Computed values

According to optB88-vdW, Ge<sub>2</sub>BiSb<sub>3</sub>Se<sub>8</sub> [C222] has an E<sub>form</sub> of -0.19 eV per atom.